Computed values

| Crystal | Symmetry | Case | Theory | Remark | Result |
|---|---|---|---|---|---|
| Sr2IrGe | Amm2 | neutral Ir interstitial, 32-atom cell | r²SCAN | - | N(E) within ~0.4 eV of EF 0.551 states/eV per atom |
| Ta2Nb5MoAsP7 | Cm | close pair | SevenNet-0 (machine-learned potential) | - | binding energy Eb of the defect pair (negative for attraction) 0.013 eV |
| AgZn2GaO4 | Fmm2 | - | HSE06 | - | lattice parameter a 6.853 Å; unit-cell parameter b 6.854 Å; lattice parameter c 8.701 Å; calculated density 6.051 g/cc; nearest-neighbor distance averaged over all atoms 1.947 Å; average distance from Ga to its 4 nearest neighbors 1.851 Å |
| Heusler ScCu₂Ga(110) surface | Fm3̄m | 4.3 Å film | r²SCAN | - | N(E) within ~0.2 eV of EF 0.452 states/eV per atom |
| wurtzite BP | P6₃mc | Pd_B defect, 1 in 36 | PET-OMat-S (machine-learned potential) | - | ΔE_sub 3.1 eV |
| Hf₂ZrSnO₈ | P4̄2m | - | Hartree-Fock | - | average volume per atom 11 Å³ per atom |
| KRb₃Cl₈F₄ | I4/mmm | - | LDA | doubtful: it includes the strain energy of another functional's geometry | enthalpy of formation -1.7 eV/atom |
| BeP₂ | C2/c | Pb_P defect (site 1 of 5), 1 in 16 | r2SCAN+rVV10 | doubtful | ΔE_sub 2.6 eV |